Simulation summary

| Crystal | Space group | Case | Theory | D(E) averaged from about 0.4 eV below to about 0.4 eV above E<sub>F</sub> [states/eV per atom] |
|---|---|---|---|---|
| orthorhombic La<sub>2</sub>RuNi<sub>3</sub>As<sub>4</sub> | C222 | P<sub>As</sub> (site 2 of 3), 1 in 12 | r²SCAN | 0.540 |